Computed values

When intermetallic WPt8 (space group I4/mmm) is calculated with EAM (force field), the isotropic shear modulus μ (Hill approximation) is 49.84 GPa, the Young's modulus E in the Hill approximation is 140.1 GPa, the single-crystal elastic constant C11 is 331.1 GPa, the single-crystal elastic constant C12 is 189.5 GPa, the single-crystal elastic constant C13 is 223.2 GPa and the single-crystal elastic constant C33 is 286.4 GPa.

When Sr2AsAt (space group R-3m) is calculated with PET-MAD-S 1.6 (machine-learned potential), the isotropic shear modulus μ (Hill approximation) is 13.42 GPa, the Young's modulus E in the Hill approximation is 34.23 GPa, the VRH Poisson's ratio is 0.275, the longitudinal acoustic velocity (polycrystalline average) is 2.936 km/s, the aggregate shear-wave velocity VS is 1.636 km/s and the Debye characteristic temperature from elastic data is 161.2 K.

We ran MACE-MPA-0 (machine-learned potential) on Mg4ZnCdO6 (magnesium zinc cadmium oxide) (space group C2) and found that its isotropic shear modulus μ (Hill approximation) is 80.01 GPa, its Young's modulus E in the Hill approximation is 202.9 GPa, its frequency of the highest optical mode at Γ in the computed cell is 534.2 cm^-1, its mixing enthalpy with respect to C2/c Mg2ZnO3 and C2/c Mg2CdO3 is 8.661 meV per atom, its VRH Poisson's ratio is 0.268 and its longitudinal acoustic velocity (polycrystalline average) is 7.159 km/s.

We ran PBEsol on perovskite YGaO3 (space group Pnma) and found that its isotropic shear modulus μ (Hill approximation) is 87.51 GPa, its Young's modulus E in the Hill approximation is 228.0 GPa and its VRH Poisson's ratio is 0.303.

When TiGeTe6 (space group C2/m) is calculated with PET-OMat-S+D3(BJ) (machine-learned potential), the isotropic shear modulus μ (Hill approximation) is 15.41 GPa, the Young's modulus E in the Hill approximation is 38.98 GPa and the VRH Poisson's ratio is 0.265.

We ran Stillinger-Weber (force field) on CdHg2Te3 (cadmium mercury telluride) (space group Cmc21) and found that its isotropic shear modulus μ (Hill approximation) is 16.14 GPa, its Young's modulus E in the Hill approximation is 42.96 GPa, its frequency of the highest optical mode at Γ in the computed cell is 192.0 cm^-1, its mixing enthalpy with respect to P63mc CdTe and P63mc HgTe is 0.009 meV per atom, its VRH Poisson's ratio is 0.331 and its longitudinal acoustic velocity (polycrystalline average) is 2.951 km/s.

When intermetallic V7Ru5 (space group Cmmm) is calculated with PET-MAD-S 1.6 (machine-learned potential), the isotropic shear modulus μ (Hill approximation) is 86.92 GPa, the Young's modulus E in the Hill approximation is 226.4 GPa, the VRH Poisson's ratio is 0.302, the longitudinal acoustic velocity (polycrystalline average) is 5.847 km/s, the aggregate shear-wave velocity VS is 3.112 km/s and the Debye characteristic temperature from elastic data is 437.1 K.

When intermetallic Pt2Cu5 (space group C2/c) is calculated with MEAM (force field), the isotropic shear modulus μ (Hill approximation) is 46.53 GPa, the Young's modulus E in the Hill approximation is 127.5 GPa, the VRH Poisson's ratio is 0.370, the longitudinal acoustic velocity (polycrystalline average) is 4.152 km/s, the aggregate shear-wave velocity VS is 1.887 km/s and the Debye characteristic temperature from elastic data is 270.4 K.

When NiNbO4 (nickel niobium oxide) (space group C2/m) is calculated with MACE-MPA-0 (machine-learned potential), the isotropic shear modulus μ (Hill approximation) is 38.01 GPa, the Young's modulus E in the Hill approximation is 104.7 GPa, the VRH Poisson's ratio is 0.377, the longitudinal acoustic velocity (polycrystalline average) is 6.383 km/s, the aggregate shear-wave velocity VS is 2.839 km/s and the Debye characteristic temperature from elastic data is 409.3 K.

We ran MACE-MPA-0 (machine-learned potential) on intermetallic Co3Pd2 (space group P3m1) and found that its isotropic shear modulus μ (Hill approximation) is 74.01 GPa, its Young's modulus E in the Hill approximation is 194.8 GPa, its single-crystal elastic constant C11 is 289.2 GPa, its single-crystal elastic constant C12 is 139.9 GPa, its single-crystal elastic constant C13 is 102.1 GPa and its single-crystal elastic constant C33 is 323.8 GPa.

We ran PET-OMAD-S (machine-learned potential) on ordered ZrRh6Al0.5Ga0.5 (space group I4/mmm) and found that its isotropic shear modulus μ (Hill approximation) is 99.08 GPa, its Young's modulus E in the Hill approximation is 258.7 GPa, its frequency of the highest optical mode at Γ in the computed cell is 288.6 cm^-1, its mixing enthalpy with respect to P4/mmm ZrRh6Ga and P4/mmm ZrRh6Al is -0.167 meV per atom, its VRH Poisson's ratio is 0.305 and its longitudinal acoustic velocity (polycrystalline average) is 5.656 km/s.

When IrCoGe4 (iridium cobalt germanide) (space group P4/mmm) is calculated with MACE-MPA-0 (machine-learned potential), the isotropic shear modulus μ (Hill approximation) is 31.31 GPa, the Young's modulus E in the Hill approximation is 86.89 GPa, the single-crystal elastic constant C11 is 165.5 GPa, the single-crystal elastic constant C12 is 99.70 GPa, the single-crystal elastic constant C13 is 112.5 GPa and the single-crystal elastic constant C33 is 184.3 GPa.

When intermetallic Mg2Au3Ag4 (space group C2/m) is calculated with EAM (force field), the isotropic shear modulus μ (Hill approximation) is 23.28 GPa, the Young's modulus E in the Hill approximation is 64.69 GPa, the VRH Poisson's ratio is 0.389, the longitudinal acoustic velocity (polycrystalline average) is 3.398 km/s, the aggregate shear-wave velocity VS is 1.446 km/s and the Debye characteristic temperature from elastic data is 186.6 K.

We ran rVV10 on PtTeCl2 (space group P-1) and found that its isotropic shear modulus μ (Hill approximation) is 15.27 GPa, its Young's modulus E in the Hill approximation is 39.11 GPa and its VRH Poisson's ratio is 0.281.

When Zr3GeO8 (space group P-43m) is calculated with SevenNet-l3i5 (machine-learned potential), the isotropic shear modulus μ (Hill approximation) is 77.92 GPa, the Young's modulus E in the Hill approximation is 208.2 GPa, the frequency of the highest optical mode at Γ in the computed cell is 719.1 cm^-1, the VRH Poisson's ratio is 0.336, the longitudinal acoustic velocity (polycrystalline average) is 7.338 km/s and the aggregate shear-wave velocity VS is 3.649 km/s.

We ran PET-OMat-S (machine-learned potential) on intermetallic Pd4AuZn5 (space group P4/mmm) and found that its isotropic shear modulus μ (Hill approximation) is 37.84 GPa, its Young's modulus E in the Hill approximation is 103.5 GPa, its single-crystal elastic constant C11 is 177.1 GPa, its single-crystal elastic constant C12 is 96.75 GPa, its single-crystal elastic constant C13 is 120.8 GPa and its single-crystal elastic constant C33 is 145.1 GPa.

When BaPtO3 (barium platinate) (space group C2/m) is calculated with MACE-MPA-0+D3(BJ) (machine-learned potential), the isotropic shear modulus μ (Hill approximation) is 31.17 GPa, the Young's modulus E in the Hill approximation is 82.80 GPa, the VRH Poisson's ratio is 0.328, the longitudinal acoustic velocity (polycrystalline average) is 3.874 km/s, the aggregate shear-wave velocity VS is 1.960 km/s and the Debye characteristic temperature from elastic data is 262.0 K.

When CsThS2F (space group P21/m) is calculated with PET-MAD-S 1.6 (machine-learned potential), the isotropic shear modulus μ (Hill approximation) is 10.77 GPa, the Young's modulus E in the Hill approximation is 28.12 GPa, the VRH Poisson's ratio is 0.305, the longitudinal acoustic velocity (polycrystalline average) is 2.874 km/s, the aggregate shear-wave velocity VS is 1.521 km/s and the Debye characteristic temperature from elastic data is 159.5 K.

When Ta8NiPt3 (space group P422) is calculated with PET-OMat-S (machine-learned potential), the isotropic shear modulus μ (Hill approximation) is 91.91 GPa, the Young's modulus E in the Hill approximation is 242.5 GPa, the frequency of the highest optical mode at Γ in the computed cell is 290.5 cm^-1, the mixing enthalpy with respect to I4/mcm Ta2Ni and I4/mcm Ta2Pt is 0.603 meV per atom, the VRH Poisson's ratio is 0.319 and the longitudinal acoustic velocity (polycrystalline average) is 4.542 km/s.

We ran SevenNet-l3i5 (machine-learned potential) on K2MgGeS4 (space group I-42m) and found that its isotropic shear modulus μ (Hill approximation) is 9.69 GPa, its Young's modulus E in the Hill approximation is 25.43 GPa, its single-crystal elastic constant C11 is 37.09 GPa, its single-crystal elastic constant C12 is 12.83 GPa, its single-crystal elastic constant C13 is 8.21 GPa and its single-crystal elastic constant C33 is 78.46 GPa.

When ordered Pd5Zn0.25Cd0.75 (space group I4/mmm) is calculated with MACE-MPA-0 (machine-learned potential), the isotropic shear modulus μ (Hill approximation) is 44.76 GPa, the Young's modulus E in the Hill approximation is 121.2 GPa, the frequency of the highest optical mode at Γ in the computed cell is 200.8 cm^-1, the mixing enthalpy with respect to P4/mmm Pd5Zn and P4/mmm Pd5Cd is 9.832 meV per atom, the VRH Poisson's ratio is 0.354 and the longitudinal acoustic velocity (polycrystalline average) is 4.236 km/s.

We ran PET-OMat-S (machine-learned potential) on Ti3Nb3Ge4 (space group Amm2) and found that its isotropic shear modulus μ (Hill approximation) is 80.96 GPa, its Young's modulus E in the Hill approximation is 206.4 GPa, its frequency of the highest optical mode at Γ in the computed cell is 301.3 cm^-1, its VRH Poisson's ratio is 0.275, its longitudinal acoustic velocity (polycrystalline average) is 6.039 km/s and its aggregate shear-wave velocity VS is 3.366 km/s.

We ran HSE06 on Cs2CuAs (space group Cmcm) and found that its isotropic shear modulus μ (Hill approximation) is 4.80 GPa, its Young's modulus E in the Hill approximation is 13.18 GPa, its VRH Poisson's ratio is 0.372, its longitudinal acoustic velocity (polycrystalline average) is 2.236 km/s, its aggregate shear-wave velocity VS is 1.008 km/s and its Debye characteristic temperature from elastic data is 103.0 K.

When intermetallic ZrRuCoGa (space group F-43m) is calculated with PET-OMat-S (machine-learned potential), the isotropic shear modulus μ (Hill approximation) is 79.54 GPa, the Young's modulus E in the Hill approximation is 207.8 GPa, the single-crystal elastic constant C11 is 278.8 GPa, the single-crystal elastic constant C12 is 129.0 GPa, the single-crystal elastic constant C44 is 82.80 GPa and the VRH Poisson's ratio is 0.306.